Calculated properties

* B11 TiAu: PET-OMAD-S (machine-learned potential) ΔEf -0.5 eV atom⁻¹
* ordered Ba₀.₂₅Ca₀.₇₅Al₂ (P3m1): DFT (PBEsol) ΔEf -0.3 eV atom⁻¹
* TaNb₃C₃ (R3m): MACE-MPA-0 (machine-learned potential) ΔEf -0.5 eV atom⁻¹
* Pd₅Mg (P6̄2m): PET-MAD-S 1.6 (machine-learned potential) ΔEf -0.3 eV atom⁻¹
* RuAl5 (I4/mcm): r2SCAN meta-GGA ΔEf -0.4 eV atom⁻¹
* Al₂Co (P4/mmm): HSE06 hybrid DFT ΔEf -0.3 eV atom⁻¹
* MgCd₇SSe₇ (P3m1): DFT-LDA ΔEf -0.6 eV atom⁻¹
* FrPtCl₆ (R3̄m): DFT (PBEsol) ΔEf -0.8 eV atom⁻¹
* Ti₂CAs (R3m): DFT (PBEsol) ΔEf -0.9 eV atom⁻¹
* AgCoS₂ (C2/m): r2SCAN meta-GGA ΔEf -0.4 eV atom⁻¹
* BaMgSe₂ (Pmmn): DFT (PBEsol) ΔEf -1.6 eV atom⁻¹
* CuAlSiSe₄ (I4̄): r2SCAN meta-GGA ΔEf -0.6 eV atom⁻¹